Calculated properties

Compound & Case & Functional & Remark & Result \\
\hline
GaAs (F-43m) at a substitutional Sb doping level of 6.9×10²⁰ cm⁻³ (As-site dopant fraction x = 3.12%) & without spin-orbit coupling, periodic arrangement of neutral dopant atoms, undoped bulk r2SCAN cell dimensions & DFT (r2SCAN) & not checked against measurements & host-core-aligned shift of the valence band maximum (VBM) with doping 0.042 eV; spectral weight P_Km(k) of the valence band edge state 98 %; Sb character of the VBM 5.7 %; dopant-induced CB edge shift (host-core reference) 0.032 eV; CBM spectral weight 94 %; Sb contribution to the conduction band minimum 0.6 % \\
the reaction H2O* → OH* + H* on Si-terminated PtSi(011) (axes b < a < c) precovered with 15.8 Si per nm² & 1.58 nm² cell & optB88-vdW//rev-vdW-DF2 & the same calculation in rev-vdW-DF2 missed its lab check on clean surfaces' barriers; the surface itself rearranges; the layer rearranges into a lower form than its reference; an adsorbed state may be short-lived; the search may have missed a lower arrangement of the layer & reverse activation barrier from the separately adsorbed products 2.10 eV \\